Computed values

Crystal & Symmetry & Method & Result \\
\hline
Sr$_2$Pd$_6$InP & Pmmn, No. 59 & r2SCAN meta-GGA & nearest-neighbour bond length d(Pd–P) 2.30 Å; nearest-neighbour bond length d(Pd–In) 2.65 Å; nearest-neighbour bond length d(Sr–Pd) 3.06 Å \\
PaTe$_2$I$_2$ & C2/m, No. 12 & r²SCAN+rVV10 & computed SOC-corrected band gap 0.00 eV \\